Within r2SCAN, Sc5NiIr4 (P4/mmm) is found to have an average net Bader charge per Sc atom of 1.61 e, an average net Bader charge per Ni atom of -1.31 e and an average net Bader charge per Ir atom of -1.68 e.